First-principles data

formula  space group  case  functional  strain energy [meV/atom]  half-trace of the in-plane stress tensor (compression negative) [GPa]
TiO2  P3221  +1.6% biaxial strain in the (0001) plane  GFN1-xTB (tight binding)  1.589  0.945